Compound  Space group  Case  Method  Remark  Result
Y<sub>2</sub>BiSbSe<sub>6</sub>  Pm, No. 6  at the lattice parameters of Y<sub>2</sub>BiSbS<sub>6</sub>  DFT-PBEsol  doubtful  mean electronic dielectric constant ε<sub>∞</sub> 16.79; long-wavelength index of refraction (isotropic average) 4.098
NaTaF<sub>6</sub>  P4<sub>2</sub>/mcm, No. 132  -  GW (G0W0@HSE06)  -  calculated E<sub>g</sub> (direct) 11.23 eV
Mg<sub>4</sub>CuAg<sub>3</sub>Sb<sub>4</sub>  P-43m, No. 215  -  DFT-r2SCAN  -  bulk modulus K 68 GPa
KCs<sub>2</sub>P  Fm-3m, No. 225  -  PBEsol+D3  -  atomic volume 35.2 Å³ per atom
Co<sub>2</sub>C  Pnnm, No. 58  +2.4% uniaxial deformation along [100], cell otherwise fixed  DFT-r2SCAN  without LO-TO splitting  maximum zone-center phonon frequency (no LO-TO splitting) 672 1/cm
Mg<sub>2</sub>SiGeO<sub>6</sub>  C2/m, No. 12  -  G0W0+BSE  -  refractive index n at 589 nm with electron-hole interaction 1.841
HfZr<sub>3</sub>Cu<sub>2</sub>  P4mm, No. 99  at the lattice parameters of HfZr<sub>3</sub>Au<sub>2</sub>  DFT-HSE06  -  electronic density of states near the Fermi level (within about 0.2 eV) 0.459 states/eV per atom
CsIrS2  R-3m  -  MGGAC  -  calculated E<sub>g</sub> (direct) 2.210 eV
ScIn<sub>2</sub>AlN<sub>4</sub>  Cmmm, No. 65  -  DFT-PBEsol  -  min. optical phonon freq. at Γ (imag. as negative) 104.3 1/cm
Cd<sub>2</sub>PCl<sub>2</sub>  C2/m, No. 12  -  DFT-r2SCAN  -  min. optical phonon freq. at Γ (imag. as negative) -39.76 1/cm; mean electronic dielectric constant ε<sub>∞</sub> 5.025; long-wavelength index of refraction (isotropic average) 2.242
ZnYSn<sub>2</sub>  I4/mmm, No. 139  -  DFT-PBEsol  -  θ<sub>D</sub>^el 284.9 K
K2ZnGeO4  I-4  -  DFT-PBEsol  -  E<sub>form</sub> -1.75 eV per atom
Zn<sub>2</sub>Si<sub>2</sub>PAs<sub>3</sub>  C2, No. 5  +3% biaxial strain parallel to (001)  PET-OMat-S (machine-learned potential)  -  E<sub>strained</sub> − E<sub>unstrained</sub> 16.16 meV atom⁻¹; average of the two in-plane principal stresses (tension taken as positive) 3.846 GPa
MgZn<sub>4</sub>S<sub>5</sub>  I-4m2, No. 119  -  r²SCAN+rVV10  -  calculated E<sub>g</sub> (direct) 2.885 eV
Ag<sub>2</sub>ZnSiSe<sub>4</sub>  Pc, No. 7  -  DFT-PBEsol  -  density ρ 5.522 g/cc; mean nearest-neighbour distance 2.384 Å; unit-cell parameter a 6.686 Å; cell parameter along the b axis 6.879 Å; c lattice constant 10.53 Å; β (conventional cell) 129.1 °
Hf<sub>2</sub>ZrTiO<sub>8</sub>  Cmm2, No. 35  -  DFT-HSE06  -  atomic volume 11.9 Å³ per atom